Simulation summary

| crystal | space group | case | functional | result |
|---|---|---|---|---|
| TaWSe4 | P-3m1 | +1.6% uniaxial strain along [1-100] | DFT-LDA | density of states within about 0.4 eV of the Fermi energy 0.339 states/eV per atom |
| orthorhombic NbTa5C6 | No. 47 | +1.5% biaxial strain in the (001) plane | GGA-PBE | density of states within about 0.4 eV of the Fermi energy 0.327 states/eV per atom; strain energy 10.41 meV per atom; average in-plane normal stress (+ tensile, − compressive) 9.665 GPa |
| monoclinic AuIn2Sb3 | No. 8 | P1 order | RPBE | density of states within about 0.4 eV of the Fermi energy 0.473 states/eV per atom |
| orthorhombic NiCo3Si8 | No. 47 | - | GGA-PBEsol | density of states within about 0.4 eV of the Fermi energy 0.264 states/eV per atom |
| tetragonal W4TaGeSi9 | No. 107 | - | PW91 | density of states within about 0.4 eV of the Fermi energy 0.194 states/eV per atom |
| monoclinic ZrHf3N4 | No. 12 | C2/m order with 46% unlike pairs | DFT-LDA | density of states within about 0.4 eV of the Fermi energy 0.281 states/eV per atom |
| orthorhombic NiCo2RuSi8 | No. 47 | +0.75% biaxial strain in the (001) plane | r²SCAN | density of states within about 0.4 eV of the Fermi energy 0.319 states/eV per atom; average in-plane normal stress (+ tensile, − compressive) 1.806 GPa |
| orthorhombic NbTa2TiO8 | No. 71 | - | GGA-PBEsol | density of states within about 0.4 eV of the Fermi energy 0.520 states/eV per atom |